DFT results

Crystal & Space group & Functional & Energy width ΔE of the transparent range above the lowest plasmon resonance [eV] & Width of the photon-energy range with indefinite permittivity [eV] & C* (CIE L*C*h) & L* & Colour coordinate a* & b* color value (+ yellow, − blue) \\
\hline
HgI$_3$ & Pmmn & r²SCAN+D4 & 0.17 & 1.44 & 16 & 42 & 4 & -16 \\
cubic perovskite SrNbO3 & Pm-3m & r²SCAN & 0.51 & 0.00 & 86 & 67 & 47 & 72 \\
Ti$_2$Si$_2$N$_5$ & P$\bar{3}$m1 & r²SCAN+rVV10 & 0.00 & 0.84 & 18 & 56 & 10 & 15 \\
rutile VO2 & P42/mnm & r²SCAN+rVV10 & 0.55 & 0.00 & 22 & 40 & -6 & -21 \\
Ca2ZnTe & Fm-3m & r²SCAN+rVV10 & 0.00 & 0.00 & 25 & 72 & 10 & 23 \\
BaCuGe & P6$_3$/mmc & r²SCAN+rVV10 & 0.00 & 0.15 & 33 & 81 & -8 & 32 \\
NaLi$_5$Sn$_2$ & I4$_1$/amd & r²SCAN & 0.63 & 0.00 & 55 & 42 & 44 & -34 \\
SrPb$_2$AuO$_6$ & Cmmm & r²SCAN & 0.86 & 0.65 & 5 & 51 & 3 & -5 \\